Calculated properties

With ωB97M-V/C-PCM//B3LYP-D4, we obtain for the aqueous cleavage of the Ge-Ge bond of GeH(OH)2-GeH3 (a cluster model of germanium) by F⁻ with NH4⁺ (3 further explicit waters, etchant at 1 mol/L, its parts already together, direct path with no adduct) (remark: this method missed its lab check; ωB97M-V's barriers for Ge and SiGe are far above those from measured etch rates) a ΔG‡ at 25 °C (maximum rise in G from the reactants or any prior minimum) of 114.4 kJ/mol and a log10 k (Eyring, per bond, k in s⁻¹, 25 °C, 1 M preassociated etchant) of -7.2. Calculations on an N atom (in C8H24N4Ta; bonded to 2 C and Ta, and to Hf of the surface) of the adsorbed product of the step O-H* + Ta(NMe2)5 → O-Ta(NMe2)4* + HNMe2 on a-HfO2 functionalized with OH at 6.7 groups/nm² (coverage = 0.84/nm2) with PBEsol ΔSCF on r2SCAN+rVV10 geometries (remark: its lab check passed, but had no case like this; one small patch, and a learned potential made the glass; the product may have lower forms) yield a N 1s binding energy (referenced to the vacuum level of the adsorbate-free surface, calibrated to one measured line) of 402.98 eV. Calculations on the reactant complex of the gas-phase oxidative addition Rh(EtCp)(CO) + HBr → RhH(EtCp)Br(CO) (singlet) with ωB97X-D3(BJ) yield a Br–H distance (bond broken in the reaction) of 1.43 Å, a Mayer bond order of the reaction's scissile Br–H bond of 0.94, a r(Rh–Br) for the bond made in the reaction of 2.49 Å, a Rh-Br MBO (bond formed on reaction) of 0.48, a r(Rh–H) for the bond made in the reaction of 3.17 Å and a Rh-H MBO (bond formed on reaction) of 0.00. Calculations on Cd on a lattice site in cubic diamond (carbon) (charge +1, spin 3/2, about Td symmetry, nucleus: C with 4 C at 1.52 to 1.54 Å, 3.66 Å from the atom with the most spin, mean of 12 alike) with PBEsol on HSE06 geometries yield an A_iso(¹³C) of 2.01 MHz, a b(¹³C) (where A∥ = a + 2b) of 0.61 MHz and a site spin magnetisation (Voronoi-cell integration) of 0.011 electrons. With RPBE, we obtain for a Hf monomer at a close-packed step on Ni(100) (remark: the adatom is metastable, as it's lower once it enters or rearranges the surface) an adatom energy at the step bottom relative to the terrace of -0.614 eV. With r2SCAN-D4/SMD//B3LYP-D4, we obtain for the aqueous cleavage of the Si-Cl bond of Si(SiH3)3-Cl (a cluster model of silicon after a halogen's etch) by HF2⁻ (3 further explicit waters, etchant at 1 mol/L, associative path) (remark: this method missed its lab check; the change with temperature is unreliable) a log10 k (Eyring, per bond, k in s⁻¹, 80 °C, 1 M etchant) of 7.6. With PBEsol ΔSCF on r2SCAN+rVV10 geometries, we obtain for a C atom (in C6H14N; bonded to 3 H and C; one of 4 alike) of the adsorbed product of the step SiH3(NiPr2) → SiH3* + NiPr2* on (110) surface of molybdenum with a 2×1 superstructure of oxygen in threefold hollows at half-monolayer coverage (coverage = 0.89/nm2) (remark: not checked against measurements; the product may have lower forms) a C 1s CLS (reference: C bonded to 3 H and C in SiH3(NiPr2) gas, adsorbate-free surface WF added) of -0.91 eV. With DFT (r2SCAN), we obtain for the complex formed by La-site Si and La-site Al in hexagonal lanthana [P-3m1, no. 164] (q = -1) a QTAIM charge of a single O atom 3.7 Å away from the defect centre of -1.41 e, a ⟨q_Bader⟩ over 2 O atoms at 4.1 Å from the defect centre of -1.55 e, a QTAIM charge of a single O atom 4.2 Å away from the defect centre of -1.40 e, a QTAIM charge of a single La atom 4.3 Å away from the defect centre of 2.09 e, a ⟨q_Bader⟩ over 2 La atoms at 4.9 Å from the defect centre of 2.07 e and a QTAIM charge of a single O atom 5.1 Å away from the defect centre of -1.41 e. With r2SCAN+rVV10 with HSE06 band edges, we obtain for Al-site Ag in ordered AlSb0.5As0.5 [P-4m2, no. 115] (ordered compound, μi set to the pure elements) (remark: not checked against measurements) a defect formation energy at mid-gap of 2.18 eV and a stable charge state q at midgap EF of -1 e. With LAK on r2SCAN geometries, we obtain for an O atom (bonded to 1 In and 2 Ga; 2.60 Å from the defect) at an O vacancy with one H 2.1 Å away (charge -1; as H on metal; the missing O was bonded to 1 In and 2 Ga; the metals nearest to the vacant site are Ga at 1.6 Å, Ga at 1.6 Å, In at 2.3 Å, Ga at 3.5 Å and Ga at 3.8 Å) in amorphous In-Ga-Zn oxide (In:Ga:Zn = 2:3:1) (remark: such values missed their lab check; a learned potential made the glass; metals trap two of the electrons, and in HSE06 such forms are almost never as stable as charge +1) a ¹⁷O quadrupolar coupling constant C_Q of 4.51 MHz. With rev-vdW-DF2 on r2SCAN+rVV10 geometries, we obtain for the reaction Y-O + HCl → Y-Cl + H-O of one molecule with one Y-O bond in Y2O3 with an amorphous structure (arithmetic mean across 3 typical bonds) (remark: the same calculation in r2SCAN+rVV10 missed its lab check on reaction energies; a learned potential made the glass; the search is unsure in glasses with a metal; at some sites the attacked bond doesn't fully break; at some sites it includes a lasting rearrangement of the glass) a product-state energy with the free molecule plus empty glass as the zero of energy (negative = more stable) of -0.27 eV. Calculations on Ti in place of Al at the 180° domain wall on (10-10) in wurtzite AlN (the zigzag inversion boundary IDB*, charge +1, one defect per 185 Å² of wall, wall moving held flat) with r2SCAN on r2SCAN+rVV10 geometries (remark: not checked against measurements) yield a DW migration barrier, defect-free, same wall area of 6.017 eV. With PBEsol ΔSCF on r2SCAN+rVV10 geometries, we obtain for a C atom (bonded to H, 2 C and Ru; one of 2 alike) of intact adsorbed tricarbonyl(1,3-cyclohexadiene)ruthenium on clean Cu(111) surface (coverage = 1.14/nm2) (remark: not checked against measurements; partly dissociated, with a bond stretched by over 18%; at best metastable, as a reacted form is lower) a core-level C 1s binding-energy shift (relative to C bonded to H, 2 C and Ru in gaseous Ru(chd)(CO)3, a mean over 2 such atoms, after adding the adsorbate-free surface's work function) of -1.40 eV. With ωB97M-V/SMD//B3LYP-D4, we obtain for the third TS in the Si-O bond-breaking reaction between HF2⁻(aq) and the SiO2 model cluster Si(OSiH3)F2-OSiH3 (no further explicit waters, etchant at 1 mol/L, associative path; at this point: Si-O breaks) a WBI of the Si–O bond to the leaving group of 0.05, an IAO charge on the central Si atom of 2.02 e and an IAO partial charge of the leaving oxygen atom of -0.89 e. Calculations on the gas-phase ion-pair formation e⁻ + ZrF3(NMe2) → ZrF2(NMe2)⁺ + F⁻ + e⁻ with CCSD(T)//ωB97X-D3(BJ) (remark: not checked against measurements) yield a thermochemical threshold at 0 K of 10.02 eV. With RPBE//rev-vdW-DF2, we obtain for the reaction HfHCpCl* → HfHCl* + (Cp)* on Hf/N-terminated HfN(100) (remark: this method puts whole depositions too far uphill) a ΔrE for separately adsorbed species of 1.06 eV. With r2SCAN+rVV10, we obtain for the band of the bend of SiH bonded to three Si (the lower in wavenumber of 2 such; one mode per cell) at the reacting site after the step Si2H6(g) → SiH3* + SiH3* (at two bonded surface atoms (bare Si and bare Ge)) on otherwise H-terminated Si(110) (computational cell 1.3 nm² in area) (remark: the product may have lower forms) a harmonic wavenumber of 610 cm^-1 and a harmonic wavenumber with deuterium substituted for hydrogen of 460 cm^-1. Calculations on the complex formed by Zr-site Si and Zr-site Ga in monoclinic zirconium dioxide (charge 0, spin 1/2, about C1 symmetry, nucleus: O with 1 Si at 1.66 Å and 2 Zr at 2.22 to 2.80 Å, 2.13 Å from the atom with the most spin) with PBEsol on HSE06 geometries (remark: a lower, rearranged state exists) yield a ¹⁷O Fermi contact term of -51.4 MHz, an A_dip(¹⁷O) (A∥ = A_iso + 2A_dip) of -59.3 MHz, a ¹⁷O nuclear quadrupole coupling e²Qq/h of 5.42 MHz and a site spin magnetisation (Voronoi-cell integration) of 0.371 electrons. Calculations on Ti-site Nb in RuTi [Pm-3m, no. 221] (Δμi ≤ 0 and vacancy E_f ≥ 0 as the only bounds on the rich limits, no limits from other compounds) with RPBE on r2SCAN geometries (remark: not checked against measurements) yield a solution energy of Nb under Ru-rich conditions, relative to bulk Nb of -0.58 eV and a solution energy of Nb under Ti-rich conditions, relative to bulk Nb of 0.90 eV. Calculations on [Cd(C2O4)(OH)(H2O)2]⁻ in aqueous solution (distorted trigonal bipyramidal, singlet, ligand bound by 2 carboxyl O; ligand, in any protonation state: oxalate) with B3LYP-D4/C-PCM with no outer waters yield an O-H bond distance (most positive H) of 0.971 Å, a zero point energy EZP of 221.1 kJ/mol and a coordination number of the Cd center of 5. Calculations on the band of the scissor of CH2 bonded to C and Ru (mixed with the C-C stretch of CH2 bonded to C and Ru; 2 modes per cell) at the reacting site after the step Ru(dmbd)(CO)3 → Ru(dmbd)(CO)2* + CO* (dmbd = 2,3-dimethylbutadiene) on bare W(110) (1.1 nm² cell) with r2SCAN+rVV10 (remark: not checked against measurements; the product may have lower forms) yield an out-of-plane IR intensity per cell of 0.7 km/mol. With DD-PBE0 on HSE06 geometries, we obtain for the complex formed by a Si vacancy and O-site F in zirconium orthosilicate [I41/amd, no. 141] (charge 0, spin 1/2, about Cs symmetry, nucleus: F with 2 Zr at 2.04 to 2.24 Å, part of the defect, 2.65 Å from the atom with the most spin) an a_iso(¹⁹F) of -7.42 MHz, an anisotropic hf coupling A_aniso of ¹⁹F (A∥ = A_iso + 2A_aniso) of 2.17 MHz and a site spin magnetisation (Voronoi-cell integration) of 0.000 electrons. With HISS, we obtain for the complex formed by a F interstitial defect and Ga-site Li in wurtzite gallium(III) nitride (spin magnetic moments of 0 and 1 μB in charge states +1 and 0, respectively) (remark: the same atoms are lower as another defect; the spin is unsure; may be a broken-symmetry spin state; the carrier's state changes on the way, so the curve is extrapolated; from an extrapolated curve; such barriers missed their lab check, and real ones can be far lower) a classical activation energy for electron capture at charge +1, from the CC diagram of 1.65 eV. With HSE06 on r2SCAN geometries, we obtain for an In atom (with a share of the trapped electrons; neighbours O at 2.22, 2.27, 2.34 and 2.39 Å; H at 2.12 Å; nearest metal In at 2.84 Å; 1.73 Å from the defect) at an O vacancy holding one H (charge -1; as H on metal; the missing O was bonded to 2 In and 2 Zn; nearest metals In at 1.7 Å, Zn at 1.9 Å, In at 2.1 Å, Zn at 2.4 Å and Ga at 3.4 Å) in amorphous InGaZnO4 (cooled at 3 K/ps) (remark: such values missed their lab check, which had only other elements; a learned potential made the glass; it may ionize in a larger cell; metals trap two of the electrons, and in HSE06 such forms are almost never as stable as charge +1; the sign means little, as η is near 1) a C_Q(¹¹⁵In) of -210 MHz and an asymmetry parameter η of the electric field gradient tensor of 0.91. Calculations on Ge diffusion by exchange with a vacancy in titanium silicocarbide [P63/mmc, no. 194] (occupying the Si lattice site, associated with a missing Si atom) with DFT (r2SCAN) (remark: not checked against measurements; activation energies built on it missed their lab check) yield an Em in the (001) plane of 0.67 eV and a highest saddle-point energy for solute jumps, relative to the most stable solute–vacancy pair of 0.67 eV. Calculations on an O atom (bonded to 3 Al at 1.77 to 1.83 Å; 1.9 Å from the defect's centre; 3.2 Å into the amorphous Al2O3 from the interface) at an O vacancy (charge +2; 4.2 Å into the amorphous Al2O3 from the interface) in a stack of a-ZrO2 on a-Al2O3 with r2SCAN ΔSCF on HSE06 geometries (remark: atoms' shifts narrowly missed their lab check; one small model of the interface; includes a wider rearrangement of the stack) yield an O 1s core-level shift relative to the same atom in the defect-free structure of 0.42 eV. Calculations on In-site Rh in zinc-blende indium(III) phosphide (spin magnetic moments of 0 and 1 μB in charge states +2 and +1, respectively) with DD-r2SCAN (remark: such barriers missed their lab check, and real ones can be far lower) yield an activation barrier for capture of an electron at charge +2, Marcus model of 1.76 eV, an Eb,p (classical, CC diagram, q = +1 before capture) of 0.00 eV and a hole capture barrier from Marcus theory (initial charge state +1) of 0.00 eV. With RPBE on r2SCAN geometries, we obtain for Na on Mo's site in amorphous Mo2C (mean over sites) (remark: not checked against measurements; a learned potential made the glass; only 1 site gave a value; sites were chosen for an easy hop of the host's atom) a binding energy of the solute–V_Mo pair at neighbouring sites (positive = bound) of 0.42 eV, an activation barrier for a jump into an adjacent vacant Mo site of 0.14 eV and a Q − Q_self for the vacancy hop, with Mo as the self-diffusing atom (barrier difference less binding) of -0.90 eV. Calculations on an O atom (bonded to 2 In and 1 Ga at 1.85 to 2.17 Å) in amorphous oxide with a metal composition of In:Ga:Zn = 5:1:6 (quenched structure 6, no defects) with LAK on r2SCAN geometries (remark: such values missed their lab check; a learned potential made the glass) yield a ¹⁷O quadrupolar coupling constant C_Q of 2.99 MHz. With DFT (PBEsol), we obtain for the band of the O-H stretch of OH bonded to Hf (the higher in wavenumber of 2 such; one mode per cell) at the reacting site after the step Hf-O-H* + SiH(NMe2)3 → Hf-O-SiH(NMe2)2* + HNMe2 (earlier: HfCl4 binds at O-H and loses Cl as HCl, then H2O replaces the grafted group's Cl with OH, releasing HCl (three times)) on α-cristobalite SiO2(101) with a single-silanol density of 4.9 nm⁻² (computational cell 1.6 nm² in area) (remark: not checked against measurements; the product may have lower forms) an out-of-plane IR intensity per cell of 6.8 km/mol. Calculations on the complex formed by Si-site P and Si-site Al in hafnium orthosilicate [I41/amd, no. 141] (charge +1, spin 1/2, about Cs symmetry, nucleus: Si with 4 O at 1.63 Å, 3.31 Å from the atom with the most spin) with r2SCAN on HSE06 geometries (remark: the isotropic part lacks core polarization) yield an isotropic HFCC of ²⁹Si of 3.02 MHz and an anisotropic part b of the silicon-29 hyperfine interaction (where A∥ = a + 2b) of -0.27 MHz. With r2SCAN on HSE06 geometries, we obtain for the complex formed by C-site F and a C-on-Si antisite in 4H-silicon carbide (4H polytype, charge 0, spin 1/2, on the hexagonal site of Si and the quasi-cubic site of C, about Cs symmetry, nucleus: Si with 4 C at 1.88 to 1.90 Å, 2.64 Å from the atom with the most spin, mean of 2 alike) (remark: the isotropic part lacks core polarization) an isotropic HFCC of ²⁹Si of -63.7 MHz and an anisotropic part b of the silicon-29 hyperfine interaction (where A∥ = a + 2b) of -3.51 MHz.